Simulation summary

Pt4Nb4S15Br (space group P3m1) by MS-PBEl -> density of states within about 0.4 eV of the Fermi level 0.311 states/eV per atom
CaTeO4 (space group Pbcn), S substituting for O (next to 2 Te), 1 in 32 by DFT-PBEsol (remark: doubtful: the cell isn't fully relaxed) -> substitution energy 2.99 eV
Fe2HfF8 (space group I-42m) by SOGGA -> net moment 0.73 μB per atom
Sr3SSe2 (space group P-3m1), neutral S monovacancy, 24-atom cell, μ_i = μ_i(pure element) by DFT-r2SCAN -> defect formation energy 5.38 eV
Hf2Zr2Nb3N7 (space group C2/m), (100) surface, 9.9 Å film by DFT-r2SCAN (remark: doubtful) -> density of states within about 0.2 eV of the Fermi level 0.450 states/eV per atom
Co6Ga4Sn3Ge (space group C2) by PET-OMat-S (machine-learned potential) -> energy of formation -0.12 eV per atom
Rh4Sc5La (space group P4/mmm), neutral Sc antisite on the Rh site (site 2 of 2), 40-atom supercell by r2SCAN+SOC -> density of states within about 0.4 eV of the Fermi level 0.678 states/eV per atom
Pt2LaSrP2(11-20) surface (space group P-3m1), 8.3 Å slab by MS-B86bl -> density of states within about 0.2 eV of the Fermi level 0.593 states/eV per atom
SnHfMg2O6 (space group R3), vanadium at the Hf position, 1/4 substitution by DFT-r2SCAN -> lattice constant a 5.221 Å, lattice constant c 14.07 Å, mean distance from the doped site to its 6 nearest neighbours 1.985 Å, change in volume per atom -1.626 %
CoAgRb2Cl6 (space group Fm-3m) by DFT-HSE06 -> calculated widest gap near the Fermi level 2.121 eV, calculated gap between filled and empty levels 2.121 eV
Cd5S2Se3 (space group R3m), (11-20) surface, 8.5 Å film by BLYP (remark: doubtful: it includes the strain energy of another functional's geometry) -> surface energy 0.20 J/m²
ordered InAs0.2Sb0.8(100) surface (space group I-4), 15.2 Å slab by GAM (remark: doubtful: it includes the strain energy of another functional's geometry) -> surface energy 0.43 J/m²
AlSr2O3H (space group I4mm), Ga at the Al position, 1/9 substitution by DFT-r2SCAN -> lattice constant a 3.765 Å, lattice constant c 12.85 Å, mean distance from the doped site to its 5 nearest neighbours 1.949 Å, change in volume per atom 0.601 %
Hf3S5Te (space group P31m) by rVV10 -> mean electron mass 0.59 electron masses
SrCa3Cd4P6 (space group Cm) by PET-OMAD-S (machine-learned potential) -> transverse speed of sound in a polycrystal 2.719 km/s, elastic Debye temperature 320.8 K
MoN (space group P6_3/mmc), K at the Mo position (site 1 of 2), 1/16 substitution by BEEF-vdW -> density of states within about 0.4 eV of the Fermi level 0.399 states/eV per atom